Calculated properties

CsIn3O5 (space group Pnma) by r²SCAN => net magnetic moment 0.00 μB/atom
Nb3TeBr3Cl4 (space group P3m1) by r2SCAN+rVV10 => net magnetic moment 0.00 μB/atom
Br24Cl12Cs12GePb11 (space group P1) by r²SCAN => net magnetic moment 0.00 μB/atom
NaO4TiY (space group Pbcm) by r²SCAN => net magnetic moment 0.00 μB/atom
O13Te5Tm2 (space group P-1) by r2SCAN+rVV10 (remark: 4f moments left out) => net magnetic moment 0.00 μB/atom
forsterite (Mg2SiO4) (space group Pnma) by r2SCAN+U => net magnetic moment 0.00 μB/atom
RuGe2 (space group Cmce) by r²SCAN => net magnetic moment 0.00 μB/atom
NiScSr (space group Cmcm) by r²SCAN => net magnetic moment 0.00 μB/atom
CuO4Rh2 (space group I41/amd) by HSE06 => net magnetic moment 0.00 μB/atom
alpha-LiNbO6W by r²SCAN => net magnetic moment 0.00 μB/atom
CaF6Zn2 (space group P-31m) by r2SCAN+rVV10 => net magnetic moment 0.00 μB/atom
Ba4Co4Gd2O15Sr2 (space group Cc) by r2SCAN+U (remark: the magnetic order is undecided) => net magnetic moment 0.22 μB/atom
KTbTe2 (space group R-3m) by r²SCAN (remark: 4f moments left out) => net magnetic moment 0.00 μB/atom
BaCaLaBiO6 (space group P42/nnm) by r2SCANh => net magnetic moment 0.00 μB/atom
tau-boride B6Co20Ti3 by PBEsol => net magnetic moment 0.51 μB/atom; vs lab value: B6Co20Ti3 (phase not stated): saturation moment per atom = 0.469 μB (4.2 K, at 1.8 T)
Pb3Ti2O7 (space group I4/mmm) by r²SCAN => net magnetic moment 0.00 μB/atom
AgRhS2 (space group P21/m) by r²SCAN => net magnetic moment 0.00 μB/atom
Cu4Ge4Sc3 (space group Immm) by r2SCAN+rVV10 => net magnetic moment 0.00 μB/atom
CaTi63 (space group Fmm2) by r²SCAN => net magnetic moment 0.00 μB/atom
Ga4SnSb2Te (space group I-4) by r²SCAN => net magnetic moment 0.00 μB/atom
Li3Hg3Sn (space group Cmmm) by r2SCAN+rVV10 => net magnetic moment 0.00 μB/atom
LiMg15 (space group P-6m2) by r²SCAN => net magnetic moment 0.00 μB/atom
In3Te2 (space group R-3m) by r²SCAN => net magnetic moment 0.00 μB/atom
MgPuSb2 (space group P4/nmm) by r²SCAN => net magnetic moment 1.42 μB/atom
AsGeTe2Zr2 (space group P-4m2) by optB86b-vdW => net magnetic moment 0.00 μB/atom
Cu3PSSe3 (space group Cm) by r2SCAN+rVV10 => net magnetic moment 0.00 μB/atom
MnO32Sr16V7 (space group Pmmm) by r2SCAN+U (remark: the magnetic order is undecided) => net magnetic moment 0.00 μB/atom
ilmenite-type NaNbO3 (space group R-3) by LDA => net magnetic moment 0.00 μB/atom
B2Ca2FeRu (space group P-4m2) by r2SCAN+rVV10 => net magnetic moment 0.33 μB/atom
HfTi2C (space group Cmmm) by r²SCAN => net magnetic moment 0.00 μB/atom
MnMoO6Se (space group P21212) by r2SCAN+U+rVV10 => net magnetic moment 0.00 μB/atom
RuIr5 (space group Cmmm) by r²SCAN => net magnetic moment 0.00 μB/atom